Simulation summary

Within HSE, Vac$_{\mathrm{Ga}}$–S$_{\mathrm{N}}$ in GaN (gallium nitride) (ground-state configuration in each charge state) (remark: the spin is unsure; its two charges lie on unlike sites or axes; not checked against measurements) is found to have a defect level E(+1/0) − E$_{v}$, hydrostatic strain with ΔV/V₀ = -1.5% of 1.133 eV, a defect level E(+1/0) − E$_{v}$, hydrostatic strain with ΔV/V₀ = +1.5% of 1.172 eV, a (+1/0) charge transition level above the VBM at -2% biaxial strain in the (001) plane of 0.913 eV, a (+1/0) charge transition level above the VBM at +2% biaxial strain in the (001) plane of 1.274 eV, a defect level E(+1/0) − E$_{v}$ in the most stable orientation, uniaxially stressed along [100] to -1% strain of 1.043 eV and a defect level E(+1/0) − E$_{v}$ in the most stable orientation, uniaxially stressed along [100] to +1% strain of 1.143 eV.